Calculated properties

crystal & symmetry & case & functional & near-Fermi-level density of states (DOS, window half-width ≈ 0.2 eV) [states/eV per atom] & shearing stress (τ) [GPa] \\
\hline
CdPt5Pd2 & I4/mmm, #139 & +1.8% shear strain between [001] and [100] & r2SCAN+D3(BJ) & 1.082 & 1.507 \\